Simulation summary

a single N adatom on Cu(100) was studied in r2SCAN+rVV10, where its distance to the nearest Cu atom (at the easiest hop's saddle) equals 1.79 Å, its height above the clean surface's outermost atom (at the easiest hop's saddle) equals -0.14 Å, its Bader charge (at the easiest hop's saddle) equals -1.12 e and its magnitude of its Hirshfeld spin moment (at the easiest hop's saddle) equals 0.00 μB.